First-principles data

Calculations on monolayer MoSe2 on Zn(0001) with r²SCAN+rVV10 yield a work per unit area to rigidly separate the interface of 0.447 J/m², an interfacial spacing of 3.213 Å, a WF of the contact of 4.309 eV and a vacuum-level shift ΔE_vac upon sheet adsorption of 0.126 eV.

With r²SCAN+rVV10, we obtain for Rb2S(111) covered by Mg3Sb2(10-11) a W_sep of 0.61 J/m², a smallest cross-interface atomic separation of 2.40 Å and a dipole potential step across the interface of 2.08 eV.

Calculations on Cu3VS4(110)/YCrO3(100) with r²SCAN+rVV10 with HSE06 band edges yield a valence-band edge of the film above that of the substrate of 1.20 eV and a conduction-band edge of the film above that of the substrate of -1.23 eV.

With r²SCAN+rVV10 with HSE06 band edges, we obtain for the LaRu2(110)/CuBS2(101) contact (remark: this method failed a lab check: a barrier's change between two metals on one substrate) an n-SBH of 1.53 eV and a p-SBH of 1.20 eV.

With r²SCAN+rVV10 with HSE06 band edges, we obtain for P63/mmc Ti2AlC(0001) on Fm-3m RbCl(110) (remark: this method failed a lab check: a barrier's change between two metals on one substrate) an n-SBH of 0.57 eV and a p-SBH of 5.72 eV.

With r²SCAN+rVV10 with HSE06 band edges, we obtain for 1L HfSe2 supported on ZrC(100) (remark: this method failed a lab check: a barrier's change between two contacts, against spectra) an n-SBH of 0.172 eV and a p-SBH of 0.964 eV.

With r²SCAN+rVV10 with HSE06 band edges, we obtain for 1L SnO supported on 1T-TaSe2 (remark: this method failed a lab check: a barrier's change between two contacts, against spectra) an n-SBH of 2.628 eV and a p-SBH of 1.361 eV.

Calculations on the Ga0.5625Al0.4375P/In0.4375Al0.5625As0.25P0.75 interface, (001) orientation, at the in-plane lattice constant of AlAs0.6875P0.3125 with HSE06 with spin–orbit coupling yield a conduction-band edge of the second layer above that of the first layer of 0.161 eV, a valence-band edge of the first layer above that of the second layer of -0.031 eV, a theoretical bandgap of the first layer of 1.903 eV and a theoretical bandgap of the second layer of 2.032 eV.